When the etch step (*Ge)(*GeH)(*Si)SiH + HF(g) + H2O(g) → (*Ge)(*GeH)(*Si)SiF + H2(g) + H2O(g) (HF replacing H, with H2O as the proton's relay) on Si0.5Ge0.5(100)-(2×1) with one H per dimer atom (initial bond lengths at one Si site: Si–H 1.49 Å, Si–Si 2.36 Å, Si–Ge 2.40 and 2.45 Å, cell area 1.22 nm²) is calculated with transition-state theory on ωB97M-V//r²SCAN+rVV10 with a CCSD(T) cluster correction (remark: r2SCAN+rVV10 missed its lab check on barriers; one random arrangement of the alloy), the log10 of the rate constant of crossing the barrier in s⁻¹ (from the adsorbed state, 25 °C) is -10.3, the log10 of the rate constant of crossing the barrier in s⁻¹ (from the adsorbed state, 250 °C) is -0.8 and the log10 of the rate constant of crossing the barrier in s⁻¹ (from the adsorbed state, 600 °C) is 4.2.
We ran transition-state theory on ωB97M-V//r²SCAN+rVV10 on the reaction N-Hf(NH2)(NEtMe)2* + NH3 → N-Hf(NH2)2(NEtMe)* + HNEtMe (co-reactant's ligand exchange; following N-H* + Hf(NEtMe)4 → N-Hf(NEtMe)3* + HNEtMe and then N-Hf(NEtMe)3* + NH3 → N-Hf(NH2)(NEtMe)2* + HNEtMe; the grafted Hf is bonded to one NH and one NH2 of the surface) on β-Si3N4(0001) terminated with 6.0 NH2 and 6.0 NH groups per nm² (1.50 nm² simulation cell) (remark: r2SCAN+rVV10 missed its lab check on barriers; the products lie above the transition state) and found that its log10 of the rate constant of crossing the barrier in s⁻¹ (from the adsorbed state, 300 °C) is 4.6 and its log10 of the rate constant of crossing the barrier in s⁻¹ (from the adsorbed state, 400 °C) is 5.8.
We ran transition-state theory on r²SCAN+rVV10 on the reaction O-Hf(C5H5)(NMe2)2* + H2O → O-Hf(C5H5)(NMe2)(OH)* + HNMe2 (co-reactant's ligand exchange; following O-H* + HfCp(NMe2)3 → O-Hf(C5H5)(NMe2)2* + HNMe2; the grafted Hf is bonded to two O and one OH of the surface) on hydroxylated monoclinic HfO2(001), with 7.6 bridging OH per nm² (1.06 nm² cell) (remark: this method missed its lab check on barriers; a higher saddle may lie on the way; the barrier may be largely the molecule's release from another site) and found that its log10 of the rate constant of crossing the barrier in s⁻¹ (from the adsorbed state, 400 °C) is 6.2.
When the reaction SiH2Cl2(g) → SiHCl2* + H* (dissociative adsorption) at facing atoms of two dimer rows (bare Si and bare Si) on 2×1-reconstructed clean Si(001) (2.36 nm² simulation cell) is calculated with transition-state theory on r²SCAN+rVV10 (remark: this method missed its lab check on barriers; a state with two lone dangling bonds may have a lower, spin-polarized form), the log10 of the rate constant of crossing the barrier in s⁻¹ (from the adsorbed state, 800 °C) is 11.7 and the log10 of the rate constant of crossing the barrier in s⁻¹ (from the adsorbed state, 1000 °C) is 11.8.